Calculated properties

amorphous HfO2 with 6.7 OH/nm², reaction O-H* + HfCpCl3 → O-Hf(C5H5)Cl2* + HCl (HfCpCl3 = trichloro(cyclopentadienyl)hafnium) at a full inhibitor layer of acetylacetone (enol) (bound by Hacac + OH* → C5H7O2* + H2O; 3.3 per nm²), cell footprint 1.19 nm², gas pressure set to 10 Pa
functional: transition-state theory on rev-vdW-DF2//r2SCAN+rVV10
remark: not checked against measurements; a surface atom is drawn up, over an unknown barrier; an unconfirmed saddle; one patch of a glass that a learned potential made; with estimated vibrations
common logarithm of the net per-site reaction rate in s⁻¹ at 150 °C, competition from other reactions ignored: -20.3
common logarithm of the net per-site reaction rate in s⁻¹ at 250 °C, competition from other reactions ignored: -17.0
common logarithm of the net per-site reaction rate in s⁻¹ at 350 °C, competition from other reactions ignored: -14.7

amorphous SiO2 with 4.1 OH per nm², reaction O-H* + Ru(EtCp)(NC4H4) → O-Ru(EtCp)* + pyrrole (Ru(EtCp)(NC4H4) = (ethylcyclopentadienyl)(pyrrolyl)ruthenium) at a full inhibitor layer of (dimethylamino)trimethylsilane (bound by SiMe3(NMe2) + H* → SiC3H9* + C2H7N; 2.8 per nm²), 1.45 nm² cell, gas at 10 Pa
functional: transition-state theory on rev-vdW-DF2//r2SCAN+rVV10
remark: not checked against measurements; one patch of a glass that a learned potential made; the slab has a lower form; with estimated vibrations
common logarithm of the net per-site reaction rate in s⁻¹ at 150 °C, competition from other reactions ignored: -11.0
common logarithm of the net per-site reaction rate in s⁻¹ at 250 °C, competition from other reactions ignored: -8.2
common logarithm of the net per-site reaction rate in s⁻¹ at 350 °C, competition from other reactions ignored: -6.3

TiN(111), with a full layer of O in the places of the next N, and H on one O in three, reaction O-H* + Hf(MeCp)2Me(OMe) → O-Hf(MeCp)2Me* + MeOH (Hf(MeCp)2Me(OMe) = methoxo(methyl)bis(methylcyclopentadienyl)hafnium), 1.62 nm² cell, gas at 10 Pa
functional: transition-state theory on r2SCAN+rVV10
remark: this method missed its lab check on sticking probabilities; the saddle may be that of another motion; with estimated vibrations
common logarithm of the net per-site reaction rate in s⁻¹ at 150 °C, competition from other reactions ignored: -11.9
common logarithm of the net per-site reaction rate in s⁻¹ at 250 °C, competition from other reactions ignored: -10.3
common logarithm of the net per-site reaction rate in s⁻¹ at 350 °C, competition from other reactions ignored: -9.3
common logarithm of the net per-site reaction rate in s⁻¹ at 450 °C, competition from other reactions ignored: -8.5